- 4H-SiC in P63mc, Be on Si's site next to N on C's site, 4H polytype, charge 0, spin 1/2, on the hexagonal site of C and the hexagonal site of Si, about Cs symmetry, nucleus: Si with 4 C at 1.86 to 1.89 Å, 1.86 Å from the atom with the most spin: DD-PBE0 on HSE06 geometries (remark: the isotropic part lacks core polarization) isotropic ²⁹Si hyperfine coupling a 21.3 MHz, axial ²⁹Si hyperfine coupling b (A∥ = a + 2b) 0.29 MHz
- diamond cubic Si, Zn(Si)-Ni(i) pair, charge 0, spin 1, about C3v symmetry, nucleus: Si with 4 Si at 2.36 to 2.37 Å, 2.97 Å from the atom with the most spin, mean of 3 alike: r²SCAN on HSE06 geometries (remark: the ground state is unsure; the isotropic part lacks core polarization) isotropic ²⁹Si hyperfine coupling a -10.2 MHz, axial ²⁹Si hyperfine coupling b (A∥ = a + 2b) -0.66 MHz
- β-Si3N4 in P6_3/m, no. 176, point defect Nb(Si), charge 0, spin 1/2, about Cs symmetry, nucleus: Si with 4 N at 1.71 to 1.76 Å, 3.0 Å from the atom with the most spin, mean of 2 alike: DD-PBE0 on HSE06 geometries (remark: the isotropic part lacks core polarization) isotropic ²⁹Si hyperfine coupling a -16.4 MHz, axial ²⁹Si hyperfine coupling b (A∥ = a + 2b) 0.50 MHz
- sinoite (Si2N2O), point defect Ni(Si), charge +1, spin 5/2, about C1 symmetry, nucleus: Si with 1 O at 1.61 Å and 3 N at 1.71 to 1.75 Å, 3.04 Å from the atom with the most spin, mean of 2 alike: r²SCAN on HSE06 geometries (remark: the isotropic part lacks core polarization) isotropic ²⁹Si hyperfine coupling a 4.45 MHz, axial ²⁹Si hyperfine coupling b (A∥ = a + 2b) -0.28 MHz
- HfSiO4 in I4_1/amd, no. 141, point defect La(Hf), charge 0, spin 1/2, about C1 symmetry, nucleus: Si with 4 O at 1.61 to 1.66 Å, 2.85 Å from the atom with the most spin: HSE06 (remark: the defect's images may have set the spin's place; the isotropic part lacks core polarization) isotropic ²⁹Si hyperfine coupling a 12.6 MHz, axial ²⁹Si hyperfine coupling b (A∥ = a + 2b) -0.55 MHz
- alpha-quartz SiO2 in P3_221, no. 154, B(Si)-Hf(Si) pair, charge 0, spin 1/2, about C1 symmetry, nucleus: Si with 4 O at 1.60 to 1.65 Å, 3.02 Å from the atom with the most spin: PBEsol on HSE06 geometries (remark: the isotropic part lacks core polarization) isotropic ²⁹Si hyperfine coupling a 11.1 MHz, axial ²⁹Si hyperfine coupling b (A∥ = a + 2b) -0.76 MHz